Calculated properties

Calculations on Te [R-3m] with r²SCAN+rVV10 yield a ρ of 6.64 g/cm³, a cohesive energy E_c of 2.44 eV per atom and a density of states at the Fermi energy of 0.539 per eV per atom. Experiment gives Te (P3121) a cohesive energy of 197 kJ/mol (atomisation energy). Experiment gives Te (rhombic (as listed), metallic) a density of 6.25 g/cm³.
With r²SCAN+rVV10, we obtain for orthorhombic Ba(OH)Br [Pnma, orthorhombic] a ρ of 4.60 g/cm³, a formation energy with respect to competing phases of -41 meV per atom and a cohesive energy E_c of 4.46 eV per atom.
With r2SCAN, we obtain for hexagonal Ti2W3CuC4 (titanium tungsten copper carbide) [P-6m2, hexagonal] a ρ of 11.32 g/cm³, a cohesive energy E_c of 7.12 eV per atom and a density of states at the Fermi energy of 0.597 per eV per atom.
With r²SCAN+rVV10, we obtain for tetragonal LaAuSb2 (lanthanum gold antimonide) [P4/nmm, tetragonal] a ρ of 9.23 g/cm³, a formation energy with respect to competing phases of 30 meV per atom, a cohesive energy E_c of 4.28 eV per atom and a density of states at the Fermi energy of 0.24 per eV per atom.
With r²SCAN+rVV10, we obtain for ScMoRu2 [Fm-3m] a ρ of 9.38 g/cm³, a cohesive energy E_c of 6.14 eV per atom and a density of states at the Fermi energy of 0.682 per eV per atom.
With r2SCAN, we obtain for tetragonal La-Pt-Ag-Sn compound LaPtAgSn2 [P4/nmm, tetragonal] a ρ of 9.57 g/cm³, a formation energy with respect to competing phases of -14 meV per atom, a cohesive energy E_c of 4.58 eV per atom and a density of states at the Fermi energy of 0.35 per eV per atom.
Calculations on InTiSeBr5 [P2] with r²SCAN+rVV10 yield a ρ of 4.61 g/cm³ and a cohesive energy E_c of 3.33 eV per atom.
Calculations on orthorhombic Tb-Rh-Sn compound Tb2Rh3Sn5 [Ibam, orthorhombic] with PBEsol yield a ρ of 9.58 g/cm³ and a density of states at the Fermi energy of 0.55 per eV per atom.
Calculations on tetragonal ThHfTe2F4 [P4mm, tetragonal] with r²SCAN+D4 yield a ρ of 7.57 g/cm³ and a formation energy with respect to competing phases of 102 meV per atom.
Calculations on rhombohedral TlZrTe2 (thallium zirconium telluride) [R-3m, rhombohedral] with r²SCAN+rVV10 yield a ρ of 7.59 g/cm³, a formation energy with respect to competing phases of 41 meV per atom, a cohesive energy E_c of 4.10 eV per atom and a density of states at the Fermi energy of 0.68 per eV per atom.
Calculations on Ba3In2O5I2 [I4/mmm] with r²SCAN+rVV10 yield a ρ of 6.23 g/cm³, a formation energy with respect to competing phases of 15 meV per atom and a cohesive energy E_c of 4.76 eV per atom.
With r2SCAN, we obtain for danburite (CaSi2B2O8) a ρ of 2.99 g/cm³, a formation energy with respect to competing phases of -13 meV per atom and a cohesive energy E_c of 6.57 eV per atom. In the lab, it shows a density of 3 g/cm³ (danburite, 298 K, specific gravity).